First-principles data

Crystal & Case & Method & Remark & Result \\
\hline
interstitial H near the interface of amorphous HfO2 on amorphous In3GaZn2O8 & 3.0 Å into the amorphous In3GaZn2O8 from interface 1, bonded to 1 O at charge +1, bonded to 1 Ga + 1 In at charge -1 & DFT (r2SCAN) & one site in one model; a metastable level in HSE06; the glass itself may hold the carrier; the same calculation in HSE06 missed its lab check & 0/-1 trap level above the valence band edge of amorphous In$_3$GaZn$_2$O$_8$ 0.58 eV \\
an O vacancy near the interface of amorphous Al2O3 on amorphous In3GaZn2O8 & 2.0 Å into the amorphous Al2O3 from interface 1, at a site bonded to 2 Al + 1 In & TASK & one site in one model; a nearby site is lower; a lower state of another sort isn't counted; includes a wider rearrangement of the stack; not converged with the cell's size; a lower structure may be missing; the same calculation in HSE06 missed its lab check & +2/0 trap level above the valence band edge of amorphous In$_3$GaZn$_2$O$_8$ 1.79 eV \\